a-In–Ga–Zn–O with cation ratio In:Ga:Zn = 3:2:1, O atom (bonded to 2 In, 1 Ga and 1 Zn; 3.63 Å from the defect) at interstitial H (charge -1; as H on metal; nearest metals Ga at 1.8 Å, In at 2.0 Å, Zn at 2.4 Å, In at 2.5 Å and Ga at 2.8 Å) by HSE06 on r2SCAN geometries (remark: such values missed their lab check; a learned potential made the glass; usually not the lowest form at this charge; includes a lasting rearrangement of the glass; the sign means little, as η is near 1) -> ¹⁷O quadrupolar coupling constant C_Q -1.82 MHz
a-In–Ga–Zn–O with cation ratio In:Ga:Zn = 10:1:1, O atom (bonded to 4 In; 3.58 Å from the defect) at an O vacancy (charge 0; the missing O was bonded to 4 In; nearest metals In at 1.7 Å, In at 2.3 Å, In at 2.6 Å, In at 2.7 Å and Ga at 3.4 Å) by LAK on r2SCAN geometries (remark: such values missed their lab check; a learned potential made the glass; it may ionize in a larger cell) -> ¹⁷O quadrupolar coupling constant C_Q 2.20 MHz
a-InGaZnO4 obtained at a quenching rate of 3 K ps⁻¹, O atom (bonded to 1 In and 2 Ga; 2.56 Å from the defect) at interstitial H (charge -1; as H on metal; nearest metals In at 1.8 Å, Ga at 1.9 Å, Ga at 2.5 Å, Ga at 2.8 Å and In at 3.8 Å) by r²SCAN (remark: such values missed their lab check; a learned potential made the glass; usually not the lowest form at this charge; includes a lasting rearrangement of the glass) -> ¹⁷O quadrupolar coupling constant C_Q 6.12 MHz, ηQ 0.54
amorphous Ga2O3, O atom (bonded to 3 Ga at 1.84 to 1.95 Å), defect-free, melt-quenched sample 1 by LAK on r2SCAN geometries (remark: such values missed their lab check; a learned potential made the glass) -> ¹⁷O quadrupolar coupling constant C_Q 5.21 MHz
a-In–Ga–Zn–O with cation ratio In:Ga:Zn = 4:2:3, O atom (bonded to 3 In at 2.09 to 2.15 Å) (the higher in coupling of 2 such), defect-free, melt-quenched sample 3 by r2SCAN with semicore states (remark: such values missed their lab check; a learned potential made the glass) -> ¹⁷O quadrupolar coupling constant C_Q 5.49 MHz
amorphous In-Ga-Zn oxide (In:Ga:Zn = 3:1:1), O atom (bonded to 3 In and 1 Ga; 2.70 Å from the defect) at an O vacancy holding one H (charge +1; as H on metal; the missing O was bonded to 3 In; nearest metals In at 2.0 Å, In at 2.1 Å, In at 2.2 Å, In at 3.2 Å and Ga at 3.6 Å) by LAK on r2SCAN geometries (remark: such values missed their lab check; a learned potential made the glass) -> ¹⁷O quadrupolar coupling constant C_Q 1.61 MHz
a-In–Ga–Zn–O with cation ratio In:Ga:Zn = 1:3:2, O atom (bonded to 2 Ga and 1 Zn; to 2 Ga and 2 Zn without the defect; 2.54 Å from the defect) at interstitial H (charge -1; as H on metal; nearest metals Ga at 1.6 Å, Ga at 2.4 Å, Zn at 2.4 Å, Ga at 2.8 Å and Zn at 2.9 Å) by r²SCAN (remark: such values missed their lab check; a learned potential made the glass; usually not the lowest form at this charge; includes a lasting rearrangement of the glass) -> ¹⁷O quadrupolar coupling constant C_Q 5.39 MHz, ηQ 0.59
amorphous gallium-zinc oxide (5:1 Ga:Zn), O atom (bonded to 3 Ga; 3.02 Å from the defect) at an O vacancy (charge 0; the missing O was bonded to 3 Ga; nearest metals Ga at 1.5 Å, Ga at 1.6 Å, Ga at 2.2 Å, Ga at 3.4 Å and Ga at 3.7 Å) by HSE06 on r2SCAN geometries (remark: such values missed their lab check; a learned potential made the glass) -> ¹⁷O quadrupolar coupling constant C_Q 5.00 MHz